Simulation summary

| Formula | Space group | Case | Theory | Remark | Result |
|---|---|---|---|---|---|
| W3MoSe4Te4 | Pm | Br substituting for Te (site 3 of 4), 12.5% Br | r2SCAN+D3(BJ) | - | N(E) within ~0.4 eV of EF 0.255 states/eV per atom |
| Sn2In2Ag3 (001) | C2/m | film thickness 9.6 Å | r²SCAN | doubtful | N(E) within ~0.2 eV of EF 0.368 states/eV per atom |
| Mg2HfPt3 | P-3m1 | (10-10) surface, 11.8 Å film | PBEsol | - | surface energy per unit area 1.72 J/m² |
| AuSrP (11-20) | P-6m2 | film thickness 8.6 Å | HSE06 | doubtful: it includes the strain energy of another functional's geometry | surface energy per unit area 0.80 J/m² |